First-principles data

a single Si vacancy in the near-interface region of Si3N4 on (001)-oriented Si (5.4 Å into the Si from interface 1, Si coordination 4) was studied in HISS (remark: one site in one model; shallow levels aren't counted), where its stable charge state q for E_F = E_V (Si) equals 2 e and its stable charge state with the Fermi level at the conduction band minimum of Si equals -1 e.